At the r2SCAN meta-GGA level, Sr4HfIr2TaO12 in R-3 shows a density of 8.36 g cm⁻³, an energy above the lowest-energy combination of other phases of 9 meV atom⁻¹, a cohesive energy of 6.20 eV/atom and a density of states at the Fermi level of 0.31 per eV per atom. According to r2SCAN meta-GGA, HoSnGe in Cmcm has a density of 8.46 g cm⁻³, an energy above the lowest-energy combination of other phases of -8 meV atom⁻¹ and a density of states at the Fermi level of 0.39 per eV per atom. According to r2SCAN meta-GGA, Hf4Tl2GaN2 in P-6m2 has a density of 12.89 g cm⁻³, a cohesive energy of 5.61 eV/atom and a density of states at the Fermi level of 0.28 per eV per atom. According to r2SCAN+rVV10, Zn2Be8PoTe9 in P1 has a density of 5.47 g cm⁻³, an energy above the lowest-energy combination of other phases of 14 meV atom⁻¹ and a cohesive energy of 3.41 eV/atom. According to r2SCAN meta-GGA, Ta4C3 in R3m has a density of 14.67 g cm⁻³, an energy above the lowest-energy combination of other phases of 59 meV atom⁻¹, a cohesive energy of 8.47 eV/atom and a density of states at the Fermi level of 0.19 per eV per atom. As measured, MgSiO3 (Pbcn) has a density of 3.1 g/cm³ (protoenstatite, 293 K). At the r2SCAN meta-GGA level, protoenstatite (magnesium metasilicate) shows a density of 3.10 g cm⁻³, an energy above the lowest-energy combination of other phases of 6 meV atom⁻¹ and a cohesive energy of 6.04 eV/atom. At the r2SCAN meta-GGA level, YScO2(O2) in Cm shows a density of 4.67 g cm⁻³, an energy above the lowest-energy combination of other phases of 77 meV atom⁻¹ and a cohesive energy of 6.39 eV/atom. At the r2SCAN meta-GGA level, BiZr3N2 in P63/mmc shows a density of 8.86 g cm⁻³, an energy above the lowest-energy combination of other phases of 159 meV atom⁻¹, a cohesive energy of 6.12 eV/atom and a density of states at the Fermi level of 0.38 per eV per atom.